Simulation summary

Within BEEF-vdW, a neutral As vacancy (site 1 of 3) in In3Al2As5 in C2/m (30-atom cell, from the pure elements) (remark: doubtful: it includes the strain energy of another functional's geometry) is found to have a formation energy E_f of 0.0 eV.
Within r²SCAN+D3(BJ)-ATM, a neutral O vacancy (3-fold site) in CaIn2TiO6 in R3 (40-atom cell, from the pure elements) (remark: doubtful: it includes the strain energy of another functional's geometry) is found to have a formation energy E_f of 4.9 eV.
Within HSE06, a neutral N-site vacancy in W2MoN3 in C2 (vs. pure elements, 36 atoms/cell) (remark: doubtful: it includes the strain energy of another functional's geometry) is found to have a formation energy E_f of -0.5 eV.
A neutral Ta self-interstitial in YTaGe in I4/mmm (vs. pure elements, 30 atoms/cell) was studied in r²SCAN+SOC (remark: doubtful: it includes the strain energy of another functional's geometry), where its formation energy E_f equals 4.6 eV.